Calculated properties

Compound	Space group	System	Theory	Remark	Result
Si4GeC3	P-43m	N substituting for Ge, 1 in 4	r2SCAN	-	electronic DOS in a window of about ±0.4 eV centered on the Fermi energy 0.044 states/eV per atom
hexagonal Be2 Br1 N2 Y1	P-6m2	-	PBE	doubtful	electronic DOS in a window of about ±0.4 eV centered on the Fermi energy 0.282 states/eV per atom
Janus PtSSe	-	neutral sulfur antisite on the selenium site, 27-atom simulation cell	GFN1-xTB (tight binding)	-	electronic DOS in a window of about ±0.4 eV centered on the Fermi energy 0.261 states/eV per atom
orthorhombic Co1 Ni1 Si4	Pmmn	neutral nitrogen at an interstitial site, 24-atom simulation cell	LDA	-	electronic DOS in a window of about ±0.4 eV centered on the Fermi energy 0.181 states/eV per atom
SbAs4	C2/m	Si substituting for Sb, 1 in 6	PBE	-	electronic DOS in a window of about ±0.4 eV centered on the Fermi energy 0.166 states/eV per atom
monoclinic Co1 Ni4 Pt2 Ru1 Si8	Cm	-	PBEsol	-	electronic DOS in a window of about ±0.4 eV centered on the Fermi energy 0.346 states/eV per atom; E_mix (ref. CoPtNi2Si4 and RuPtNi2Si4, both Pm) 12.36 meV atom⁻¹
orthorhombic Ge2 La1 Ti1	Cmcm	neutral vacant germanium site (5-fold site), 32-atom simulation cell	PBEsol	-	electronic DOS in a window of about ±0.4 eV centered on the Fermi energy 0.771 states/eV per atom
orthorhombic C5 Ge1 Si6	Pmm2	-	PBEsol	-	electronic DOS in a window of about ±0.4 eV centered on the Fermi energy 0.082 states/eV per atom